[r2SCAN+rVV10] monoclinic BaP3 in P2_1/c: nearest-neighbour spacing d(P–P) = 2.18 Å, NN Ba–P separation = 3.26 Å
[PBEsol with spin–orbit coupling] hexagonal LaRhSn in P-62m: a-axis resistivity at room temperature = 120 μΩ-cm, resistivity ρ_c at room temperature = 82 μΩ-cm
[r2SCAN+rVV10] monoclinic BiGaAl2S6 in C2/c, calculated at 300 K: phonon frequency below which 50% of the heat is carried = 38 cm⁻¹, phonon frequency below which 90% of the heat is carried = 158 cm⁻¹
[r2SCAN+U] Mg2FeO4 in Cmmm: one-dimensional r.m.s. amplitude of vibration of magnesium atoms at 0 K = 0.049 Å, one-dimensional r.m.s. amplitude of vibration of iron atoms at 0 K = 0.033 Å, one-dimensional r.m.s. amplitude of vibration of oxygen atoms at 0 K = 0.050 Å
[DFT-r2SCAN] TeO3 in Pnma: low-frequency dielectric constant = 12.5
[DFT-r2SCAN] tetragonal Nb5Si3 in I4/mcm: thermal pressure coefficient along the a axis at room temperature = 3.6 MPa/K, thermal pressure coefficient along the b axis at room temperature = 3.6 MPa/K, thermal pressure coefficient along the c axis at room temperature = 3.5 MPa/K
[r2SCAN+U] monoclinic Mn(CO3)2 in P2_1/c, calculated at 600 K: median heat-carrier speed in the most thermally conductive direction = 3.2 km s⁻¹, median phonon lifetime (heat-carrying modes, κ_max direction) = 2.4 ps
[r2SCAN+rVV10] tetragonal SrUP2S8 in P4_2/mbc, calculated at 600 K: phonon frequency below which 50% of the heat is carried = 30 cm⁻¹, phonon frequency below which 90% of the heat is carried = 62 cm⁻¹